Computed values

| Formula | Space group | System | Functional | Remark | Result |
|---|---|---|---|---|---|
| zinc-blende SiGe | F-43m, no. 216 | vacancy–B defect pair (V_Si–B_Si), an ordered alloy, charge -1, spin 1, about Cs symmetry, nucleus: B with 4 Ge at 2.08 to 2.19 Å, part of the defect, 5.89 Å from the atom with the most spin | PBEsol on HSE06 geometries | - | isotropic hyperfine parameter a for ¹¹B 0.40 MHz; axial part b of the boron-11 hyperfine tensor (where A∥ = a + 2b) 0.38 MHz; nuclear quadrupole coupling constant of ¹¹B 0.49 MHz; net spin within the atom's Voronoi cell 0.010 electrons |
| α-cristobalite SiO2(101) with 4.9 single silanols per nm² | - | band of the Mo-O stretch of O bonded to Mo and Si (mixed with the Si-O stretch of O bonded to Mo and Si; one mode per cell) at the reacting site before the step O-MoCl4* + NH3 → O-MoCl3(NH2)* + HCl (earlier: MoCl5 binds at O-H and loses Cl as HCl), 1.6 nm² cell | PBEsol | - | mean length of the bonds involved in the stretch 1.792 Å |
| bare Ir(111) | - | N atom (bonded to 2 C and Ti, and to Ir of the surface; one of 3 alike) of intact adsorbed Ti(NMe2)4, coverage 0.98 per nm² | PBEsol ΔSCF on r2SCAN+rVV10 geometries | its lab check passed, but had no case like this | N 1s XPS peak position on a Fermi-referenced binding-energy scale calibrated with one measured line 398.85 eV |
| Ti6 cluster adsorbed on monolayer WS2 | - | energetically preferred flat adsorption geometry | r2SCAN+rVV10 | - | shortest intracluster Ti–Ti distance 2.63 Å; shortest bond length to surface S 2.26 Å; net Bader charge of the cluster 5.20 e; ms of the cluster (Hirshfeld, net) 0.0 μ_B; metal–support adhesion energy of the whole cluster, with the free cluster held in its adsorbed shape (positive if bound) 10.91 eV |
| amorphous Si2N2O with 1.7 NH2, 3.4 OH and 3.4 NH per nm² | - | reaction O-H* + HfCp(NMe2)3 → O-Hf(NMe2)3* + CpH (HfCp(NMe2)3 = (cyclopentadienyl)tris(dimethylamido)hafnium), 1.18 nm² cell, gas at 10 Pa | transition-state theory on r2SCAN+rVV10 | this method missed its lab check on sticking probabilities; its edge-sharing tetrahedra may be unusually reactive; one patch of a glass that a learned potential made; the slab has a lower form; with estimated vibrations | log10 of the net rate per site in s⁻¹ at 150 °C, ignoring competing reactions -2.6; log10 of the net rate per site in s⁻¹ at 250 °C, ignoring competing reactions -2.7; log10 of the net rate per site in s⁻¹ at 350 °C, ignoring competing reactions -2.8; log10 of the net rate per site in s⁻¹ at 450 °C, ignoring competing reactions -2.8 |
| a free-standing (001) film of 6 cation layers cut from tetragonal (P42/nmc) HfO2 | - | indexed on a 3.6 × 3.6 × 5.2 Å cell, with 1 × (O added as a peroxide) on each face per 25 Å² cell | HSE06 on r2SCAN+rVV10 geometries | not checked against measurements | bulk energy of the parent phase with respect to monoclinic P21/c bulk 154.7 meV per cation |
| bare Si(100), with buckled dimers (p(2×2)) | - | etch step NF3(g) → F (on 1 Si) + NF2 (on 1 Si) (NF3 breaking its N-F bond), 1.18 nm² cell | rev-vdW-DF2//r2SCAN+rVV10 | not checked against measurements | adsorption energy E_ads prior to reaction, with negative values for exothermic adsorption -0.20 eV; energy of the product relative to the separated reactants -4.47 eV |
| Ta/θ-CuAl2(110) (Al termination, 1 adatom/cell) | - | cut with its top layer 1.35 Å above the next (Al) layer, termination variant 1, 163 Å² surface cell | PBEsol + Boltzmann transport | the same calculation in r2SCAN missed its lab check on pure metals | 1 − p, with p the Fuchs specularity parameter (0 for specular reflection) 0.591; one surface's contribution to (ρ − ρ0)d in a thick film, averaged over all current directions 7.38 μΩ cm nm; dρ/d(1/t) per surface in the thick-film limit, J ∥ [001] 6.47 μΩ cm nm; dρ/d(1/t) per surface in the thick-film limit, J ∥ [1-10] 8.31 μΩ cm nm; cross section for diffuse scattering per defect 35.1 Å²; Δ(ρd) at 1 defect/nm², relative to the clean surface 4.38 μΩ cm nm |
| bare W(110) | - | reaction HfCpCl3 → Hf(C5H5)Cl2* + Cl* (HfCpCl3 = trichloro(cyclopentadienyl)hafnium) at a full inhibitor layer of bis(dimethylamino)dimethylsilane (bound by SiMe2(NMe2)2 → SiC4H12N* + C2H6N*; 1.3 per nm²), less one molecule per cell,, 1.48 nm² cell, gas at 10 Pa | transition-state theory on r2SCAN+rVV10 | not checked against measurements; an upper limit; with estimated vibrations | log10 of the net rate per site in s⁻¹ at 150 °C, ignoring competing reactions 4.1; log10 of the net rate per site in s⁻¹ at 250 °C, ignoring competing reactions 4.1; log10 of the net rate per site in s⁻¹ at 350 °C, ignoring competing reactions 4.1 |
| Ta at the coincidence interface of Mo(110) with Ti-terminated TiN(111) | - | one solute atom per 0.98 nm², matched at 14:13 surface cells, rotated by 0.8°, TiN strained by 0.2% and -2.7% | PBEsol | the same calculation in r2SCAN missed its lab check; an idealized interface, with no sites tried inside the TiN | ΔW_sep per solute atom (Rice-Wang), solute on the Mo fracture surface, negative for embrittlement -0.11 eV |
| gas-phase reaction Si(CH3)2(N(CH3)2)2 + Si(OCH3)(OSiH3)3 → Si(CH3)2(N(CH3)2)(OSi(OSiH3)3) + N(CH3)3 | - | second reactant: a molecular model of a methoxy group; surface modeled: silica | transition-state theory with Eckart tunneling on PBE0-D3(BJ)//ωB97X-D3(BJ) | not checked against measurements | log₁₀[k∞(100 °C)/(cm³ molec⁻¹ s⁻¹)] -56.1; log₁₀[k∞(200 °C)/(cm³ molec⁻¹ s⁻¹)] -48.1; log₁₀[k∞(300 °C)/(cm³ molec⁻¹ s⁻¹)] -42.8; log₁₀[k∞(400 °C)/(cm³ molec⁻¹ s⁻¹)] -39.0 |
| gaseous Ti(SiMe3)Cl3⁻ | - | doublet, anion of: trichloro(trimethylsilyl)titanium | ωB97X-D3(BJ) | - | θ_max(Cl–Ti–Si) 104 degrees |
| the gas-phase ligand exchange Ga(C2H5)3 + Al(CH3)3 → Ga(C2H5)2(CH3) + Al(C2H5)(CH3)2 | - | - | CCSD(T)//ωB97X-D3(BJ) | not checked against measurements | enthalpy change of the reaction at 298 K 4.4 kJ/mol |
| gas-phase dissociative electron attachment e⁻ + PH2(NHtBu) → PH(NHtBu) + H⁻ | - | - | B2GP-PLYP-D3(BJ)//ωB97X-D3(BJ) | not checked against measurements | thermochemical threshold Eth(0 K) 2.57 eV |
| cluster of 2 copper atoms on the molybdenum (110) surface with half a monolayer of oxygen ordered (2×1) in threefold hollow sites | - | - | r2SCAN+rVV10 | this method missed its lab check; reactions weren't searched for, so a lower one may exist | ΔE (surface-bond-breaking vs lowest-energy intact configuration) -0.32 eV |
| SiN* → N* + Si* on Si-terminated tetragonal MoSi2(112) | - | - | optB88-vdW//rev-vdW-DF2 | not checked against measurements; the surface itself rearranges | surface reaction energy ΔE, each adsorbate in its own cell 0.10 eV |